Computed values

compound; case; theory; remark; EB(Hf 4f7/2) − EB(substrate Hf 4f7/2) [eV]; initial-state part of BE(Hf 4f7/2) − BE(substrate Hf 4f7/2) [eV]; relaxation contribution to the Hf 4f7/2 chemical shift with respect to the substrate peak [eV]
hydroxylated (001) surface of monoclinic HfO2 with 7.6 bridging OH groups per nm²; "surface Hf atom (bonded to 6 O, and to O of the adsorbate; 1.0 Å below the adsorbate-free surface's top heavy atom) beside the adsorbed product of the step O-H* + O-MoO2Cl* → (O)2MoO2* + HCl (earlier: MoO2Cl2 binds at O-H and loses Cl as HCl), coverage 0.95 × 10¹⁴ cm⁻²"; r2SCAN ΔSCF on r2SCAN+rVV10 geometries; "its lab check passed, but had no case like this; the product may have lower forms; less sure for a transition metal in a compound"; -0.03; -0.20; 0.17